{"compound": "gaseous MoH6", "method": "PBE0-D3(BJ)", "shortest center-to-ligand Mo-H distance [Å]": 1.627, "maximum centre–ligand Mo–H bond distance [Å]": 1.680, "IAO atomic charge at the Mo center [e]": 0.51, "net Bader charge on the Mo center [e]": 1.36}
{"compound": "gaseous MoH5⁻", "system": "triplet, anion of: molybdenum pentahydride", "method": "ωB97X-D3(BJ)", "distance from the Mo centre to the nearest ligand H atom [Å]": 1.700, "maximum centre-to-ligand Mo–H distance [Å]": 1.883, "smallest H–Mo–H valence angle [°]": 69, "widest H–Mo–H angle [°]": 158}